Calculated properties

Formula & Space group & Method & Nb–As nearest-neighbor distance [Å] & Sc–As nearest-neighbor distance [Å] \\
\hline
rhombohedral ScNbAs$_{2}$ & R3m & DFT-r2SCAN & 2.62 & 2.65 \\